Relaxed structures from a DFT study of a single Ag adatom at a B step (with a triangular microfacet) of Ti(0001)

They can include metastable forms and reference structures, such as a clean host or a free molecule. Learned potentials proposed many of the starting structures, and made any amorphous part.

A clean slab (Ti108, net moment 5.7 μB), relaxed in r2SCAN+rVV10 with the first 54 atoms held:
108
Lattice="8.784 0 0 0 20.8064 0 0 0 25.5" pbc="T T F"
Ti 1.464 0.506 2
Ti 4.392 0.506 2
Ti 7.32 0.506 2
Ti 1.464 12.558 2.376
Ti 4.392 12.558 2.376
Ti 7.32 12.558 2.376
Ti 0 2.979 2.564
Ti 2.928 2.979 2.564
Ti 5.856 2.979 2.564
Ti 0 15.03 2.939
Ti 2.928 15.03 2.939
Ti 5.856 15.03 2.939
Ti 1.464 5.451 3.127
Ti 4.392 5.451 3.127
Ti 7.32 5.451 3.127
Ti 1.464 17.502 3.503
Ti 4.392 17.502 3.503
Ti 7.32 17.502 3.503
Ti 0 7.923 3.691
Ti 2.928 7.923 3.691
Ti 5.856 7.923 3.691
Ti 0 19.974 4.067
Ti 2.928 19.974 4.067
Ti 5.856 19.974 4.067
Ti 1.464 10.395 4.255
Ti 4.392 10.395 4.255
Ti 7.32 10.395 4.255
Ti 1.464 1.64 4.63
Ti 4.392 1.64 4.63
Ti 7.32 1.64 4.63
Ti 0 12.868 4.818
Ti 2.928 12.868 4.818
Ti 5.856 12.868 4.818
Ti 0 4.113 5.194
Ti 2.928 4.113 5.194
Ti 5.856 4.113 5.194
Ti 1.464 15.34 5.382
Ti 4.392 15.34 5.382
Ti 7.32 15.34 5.382
Ti 1.464 6.585 5.758
Ti 4.392 6.585 5.758
Ti 7.32 6.585 5.758
Ti 0 17.812 5.946
Ti 2.928 17.812 5.946
Ti 5.856 17.812 5.946
Ti 0 9.057 6.322
Ti 2.928 9.057 6.322
Ti 5.856 9.057 6.322
Ti 1.464 20.285 6.51
Ti 4.392 20.285 6.51
Ti 7.32 20.285 6.51
Ti 1.464 11.53 6.885
Ti 4.392 11.53 6.885
Ti 7.32 11.53 6.885
Ti 0.001 1.931 7.11
Ti 2.927 1.931 7.11
Ti 5.856 1.933 7.11
Ti 0.005 13.982 7.401
Ti 2.923 13.982 7.401
Ti 5.856 13.968 7.404
Ti 1.464 4.391 7.784
Ti 4.391 4.392 7.786
Ti 7.321 4.392 7.786
Ti 1.464 16.444 8.133
Ti 4.396 16.444 8.137
Ti 7.316 16.444 8.137
Ti 2.93 6.872 8.392
Ti 5.856 6.869 8.39
Ti 8.782 6.872 8.392
Ti 0 18.87 8.731
Ti 2.928 18.87 8.731
Ti 5.856 18.865 8.732
Ti 1.464 9.356 8.925
Ti 4.378 9.368 8.93
Ti 7.334 9.368 8.93
Ti 1.464 0.569 9.245
Ti 4.393 0.571 9.243
Ti 7.319 0.571 9.243
Ti 2.942 11.839 9.387
Ti 5.856 11.788 9.363
Ti 8.77 11.839 9.387
Ti 0 3.007 9.694
Ti 2.928 3.007 9.694
Ti 5.856 3.01 9.695
Ti 1.464 14.274 9.781
Ti 4.399 14.268 9.785
Ti 7.313 14.268 9.785
Ti 1.464 5.509 10.332
Ti 4.391 5.513 10.337
Ti 7.321 5.513 10.337
Ti 0.001 16.647 10.541
Ti 2.928 16.647 10.541
Ti 5.856 16.655 10.553
Ti 0 8.099 10.897
Ti 2.928 8.099 10.897
Ti 5.856 8.113 10.88
Ti 1.464 19.203 11.042
Ti 4.392 19.211 11.04
Ti 7.32 19.211 11.04
Ti 1.464 10.721 11.401
Ti 4.396 10.725 11.434
Ti 7.316 10.725 11.434
Ti -0.001 0.87 11.535
Ti 2.929 0.87 11.535
Ti 5.856 0.871 11.535
Ti 5.856 13.143 11.825
Ti 0.001 13.278 11.813
Ti 2.927 13.278 11.813

A clean slab (Ti108, net moment 2 μB), relaxed in PBEsol with the first 54 atoms held:
108
Lattice="8.7033 0 0 0 20.6152 0 0 0 25.2657" pbc="T T F"
Ti 1.45 0.502 1.982
Ti 4.352 0.502 1.982
Ti 7.253 0.502 1.982
Ti 1.45 12.442 2.354
Ti 4.352 12.442 2.354
Ti 7.253 12.442 2.354
Ti 0 2.951 2.54
Ti 2.901 2.951 2.54
Ti 5.802 2.951 2.54
Ti 0 14.892 2.912
Ti 2.901 14.892 2.912
Ti 5.802 14.892 2.912
Ti 1.45 5.401 3.099
Ti 4.352 5.401 3.099
Ti 7.253 5.401 3.099
Ti 1.45 17.341 3.471
Ti 4.352 17.341 3.471
Ti 7.253 17.341 3.471
Ti 0 7.85 3.657
Ti 2.901 7.85 3.657
Ti 5.802 7.85 3.657
Ti 0 19.791 4.029
Ti 2.901 19.791 4.029
Ti 5.802 19.791 4.029
Ti 1.45 10.3 4.216
Ti 4.352 10.3 4.216
Ti 7.253 10.3 4.216
Ti 1.45 1.625 4.588
Ti 4.352 1.625 4.588
Ti 7.253 1.625 4.588
Ti 0 12.749 4.774
Ti 2.901 12.749 4.774
Ti 5.802 12.749 4.774
Ti 0 4.075 5.146
Ti 2.901 4.075 5.146
Ti 5.802 4.075 5.146
Ti 1.45 15.199 5.333
Ti 4.352 15.199 5.333
Ti 7.253 15.199 5.333
Ti 1.45 6.524 5.705
Ti 4.352 6.524 5.705
Ti 7.253 6.524 5.705
Ti 0 17.648 5.891
Ti 2.901 17.648 5.891
Ti 5.802 17.648 5.891
Ti 0 8.974 6.263
Ti 2.901 8.974 6.263
Ti 5.802 8.974 6.263
Ti 1.45 20.098 6.45
Ti 4.352 20.098 6.45
Ti 7.253 20.098 6.45
Ti 1.45 11.424 6.822
Ti 4.352 11.424 6.822
Ti 7.253 11.424 6.822
Ti 0 1.962 6.999
Ti 2.901 1.962 6.999
Ti 5.802 1.962 6.999
Ti 0 13.859 7.327
Ti 2.901 13.859 7.327
Ti 5.802 13.859 7.327
Ti 1.45 4.364 7.679
Ti 4.352 4.364 7.679
Ti 7.253 4.364 7.679
Ti 1.45 16.304 8.036
Ti 4.352 16.304 8.036
Ti 7.253 16.304 8.036
Ti 0 6.808 8.255
Ti 2.901 6.808 8.255
Ti 5.802 6.808 8.255
Ti 0 18.69 8.621
Ti 2.901 18.69 8.621
Ti 5.802 18.69 8.621
Ti 1.45 9.285 8.802
Ti 4.352 9.285 8.802
Ti 7.253 9.285 8.802
Ti 1.45 0.599 9.062
Ti 4.352 0.599 9.062
Ti 7.253 0.599 9.062
Ti 0 11.69 9.244
Ti 2.901 11.69 9.244
Ti 5.802 11.69 9.244
Ti 0 2.993 9.585
Ti 2.901 2.993 9.585
Ti 5.802 2.993 9.585
Ti 1.45 14.142 9.702
Ti 4.352 14.142 9.702
Ti 7.253 14.142 9.702
Ti 1.45 5.508 10.173
Ti 4.352 5.508 10.173
Ti 7.253 5.508 10.173
Ti 0 16.508 10.392
Ti 2.901 16.508 10.392
Ti 5.802 16.508 10.392
Ti 0 8.027 10.698
Ti 2.901 8.027 10.698
Ti 5.802 8.027 10.698
Ti 1.45 19.132 10.889
Ti 4.352 19.132 10.889
Ti 7.253 19.132 10.889
Ti 0 0.83 11.319
Ti 2.901 0.83 11.319
Ti 5.802 0.83 11.319
Ti 1.45 10.643 11.25
Ti 4.352 10.643 11.25
Ti 7.253 10.643 11.25
Ti 0 13.066 11.658
Ti 2.901 13.066 11.658
Ti 5.802 13.066 11.658

A clean slab (Ti108, net moment 0.9 μB), relaxed in RPBE with the first 54 atoms held:
108
Lattice="8.9007 0 0 0 21.0829 0 0 0 25.8389" pbc="T T F"
Ti 1.484 0.513 2.027
Ti 4.45 0.513 2.027
Ti 7.417 0.513 2.027
Ti 1.484 12.725 2.407
Ti 4.45 12.725 2.407
Ti 7.417 12.725 2.407
Ti 0 3.018 2.598
Ti 2.967 3.018 2.598
Ti 5.934 3.018 2.598
Ti 0 15.23 2.979
Ti 2.967 15.23 2.979
Ti 5.934 15.23 2.979
Ti 1.484 5.523 3.169
Ti 4.45 5.523 3.169
Ti 7.417 5.523 3.169
Ti 1.484 17.735 3.55
Ti 4.45 17.735 3.55
Ti 7.417 17.735 3.55
Ti 0 8.028 3.74
Ti 2.967 8.028 3.74
Ti 5.934 8.028 3.74
Ti 0 20.24 4.121
Ti 2.967 20.24 4.121
Ti 5.934 20.24 4.121
Ti 1.484 10.534 4.311
Ti 4.45 10.534 4.311
Ti 7.417 10.534 4.311
Ti 1.484 1.662 4.692
Ti 4.45 1.662 4.692
Ti 7.417 1.662 4.692
Ti 0 13.039 4.882
Ti 2.967 13.039 4.882
Ti 5.934 13.039 4.882
Ti 0 4.167 5.263
Ti 2.967 4.167 5.263
Ti 5.934 4.167 5.263
Ti 1.484 15.544 5.454
Ti 4.45 15.544 5.454
Ti 7.417 15.544 5.454
Ti 1.484 6.673 5.834
Ti 4.45 6.673 5.834
Ti 7.417 6.673 5.834
Ti 0 18.049 6.025
Ti 2.967 18.049 6.025
Ti 5.934 18.049 6.025
Ti 0 9.178 6.406
Ti 2.967 9.178 6.406
Ti 5.934 9.178 6.406
Ti 1.484 20.554 6.596
Ti 4.45 20.554 6.596
Ti 7.417 20.554 6.596
Ti 1.484 11.683 6.977
Ti 4.45 11.683 6.977
Ti 7.417 11.683 6.977
Ti 0 1.993 7.166
Ti 2.967 1.993 7.166
Ti 5.934 1.993 7.166
Ti 0 14.172 7.498
Ti 2.967 14.172 7.498
Ti 5.934 14.172 7.498
Ti 1.484 4.456 7.854
Ti 4.45 4.456 7.854
Ti 7.417 4.456 7.854
Ti 1.484 16.669 8.219
Ti 4.45 16.669 8.219
Ti 7.417 16.669 8.219
Ti 0 6.962 8.463
Ti 2.967 6.962 8.463
Ti 5.934 6.962 8.463
Ti 0 19.122 8.833
Ti 2.967 19.122 8.833
Ti 5.934 19.122 8.833
Ti 1.484 9.499 9.013
Ti 4.45 9.499 9.013
Ti 7.417 9.499 9.013
Ti 1.484 0.611 9.285
Ti 4.45 0.611 9.285
Ti 7.417 0.611 9.285
Ti 0 11.966 9.465
Ti 2.967 11.966 9.465
Ti 5.934 11.966 9.465
Ti 0 3.063 9.8
Ti 2.967 3.063 9.8
Ti 5.934 3.063 9.8
Ti 1.484 14.462 9.94
Ti 4.45 14.462 9.94
Ti 7.417 14.462 9.94
Ti 1.484 5.611 10.413
Ti 4.45 5.611 10.413
Ti 7.417 5.611 10.413
Ti 0 16.888 10.623
Ti 2.967 16.888 10.623
Ti 5.934 16.888 10.623
Ti 0 8.21 10.962
Ti 2.967 8.21 10.962
Ti 5.934 8.21 10.962
Ti 1.484 19.57 11.157
Ti 4.45 19.57 11.157
Ti 7.417 19.57 11.157
Ti 1.484 10.871 11.521
Ti 4.45 10.871 11.521
Ti 7.417 10.871 11.521
Ti 0 0.842 11.594
Ti 2.967 0.842 11.594
Ti 5.934 0.842 11.594
Ti 0 13.335 11.943
Ti 2.967 13.335 11.943
Ti 5.934 13.335 11.943
